DFT results

crystal; symmetry; system; method; density of states within about 0.4 eV of the Fermi level [states/eV per atom]
Al₇As₈Ga; C2/m; uniaxially strained by -2.25% along [100]; WC; 0.205